{"compound": "PtPb", "space_group": "P6_3/mmc", "method": "phonons alone in r²SCAN, at 300 K", "electron MFP at 300 K from r²SCAN [nm]": 7.3}
{"compound": "InTeI", "space_group": "Pca2_1", "method": "HSE06+D3", "calculated electronic band gap [eV]": 2.48}